Calculations on a substitutional bismuth impurity at the tin site in stannite-type CZTSe (1 out of 4) with PBE yield a ΔE_sub of 0.79 eV.
With PBEsol, we obtain for Be substituting for Al in GaAlNAs in P3m1 (under -1% of biaxial strain in the (0001) plane (on the ordered crystal's own axes), 1 in 9) a ΔE_sub of -0.26 eV.
With WC, we obtain for a substitutional tantalum impurity at the vanadium site in CoNiSi3V in R3m (1 out of 4) (remark: doubtful: it includes the strain energy of another functional's geometry) a ΔE_sub of 0.24 eV.
With PBE, we obtain for a substitutional gold impurity at the palladium site in PdPt3Si2 in C222 (1 out of 4) a ΔE_sub of 1.26 eV.